DFT results

TiV [Pmmn] by PET-MAD-S 1.6 (machine-learned potential) (remark: without LO-TO splitting) => highest zone-center phonon 250 cm-1
argutite (germania), +1% biaxial strain in the (001) plane by r²SCAN (remark: without LO-TO splitting) => highest zone-center phonon 832 cm-1 [expt.: unstrained GeO2 (rutile, P42/mnm): highest zone-centre phonon 870 cm⁻¹ (single crystal, B2g, Raman)]
Mn2OTe [Pmm2] by PET-OMat-S (machine-learned potential) (remark: doubtful: it relaxed to a cell whose proportions differ from the given one's by over 8%; without LO-TO splitting) => highest zone-center phonon 351 cm-1
LaAgHf2O6 [P4/mmm] by MACE-MPA-0 (machine-learned potential) (remark: without LO-TO splitting) => highest zone-center phonon 752 cm-1
SnSrTi2O6 [Amm2] by MACE-MPA-0 (machine-learned potential) (remark: without LO-TO splitting) => highest zone-center phonon 788 cm-1
NbSnS4, sheet by CHGNet 0.3.0 (machine-learned potential) (remark: without LO-TO splitting) => highest zone-center phonon 301 cm-1
TaNbSb2 [Imm2] by PBEsol (remark: without LO-TO splitting) => highest zone-center phonon 238 cm-1
GeSi7 [P-4m2], -3% biaxial strain in the (001) plane by LDA (remark: without LO-TO splitting) => highest zone-center phonon 534 cm-1